## Co5C8 (#216)
DFT (PBEsol) results
largest spin moment on one atom: 0.212 μB

## ordered Sn0.5Ge0.5N (#122)
DFT (PBE) results
formation energy: 0.4 eV/atom

## ZrOS (P213), +1.5% uniaxial strain along [111]
DFT (PBE) results
energy relative to the unstrained cell: 1.515 meV/atom
uniaxial stress, positive in tension: 2.032 GPa

## In4AlNAs4 (#8)
DFT (PBEsol) results
formation energy: -0.1 eV/atom

## LuYO3 (#156)
DFT (PBEsol) results
elastic constant C13: 106.1 GPa
elastic constant C33: 192.2 GPa
elastic constant C44: 91.64 GPa
Poisson's ratio (Hill average): 0.358
longitudinal speed of sound in a polycrystal: 5.270 km/s
transverse speed of sound in a polycrystal: 2.480 km/s

## ScInO3 (#155), at 6 GPa
DFT (PBEsol) results
lattice constant a: 5.354 Å
lattice constant c: 14.22 Å
density: 5.864 g/cm³
mean distance to the nearest neighbour: 2.071 Å
shortest distance from Sc to its first shell of neighbours: 2.045 Å
longest distance from Sc to its first shell of neighbours: 2.162 Å

## MgSeO4 (Cmcm)
r2SCAN meta-GGA results
computed smallest direct gap: 3.990 eV

## Se5S (#1), +1% uniaxial strain along [001]
r²SCAN+D3(BJ) results
mean transverse strain: -0.318 %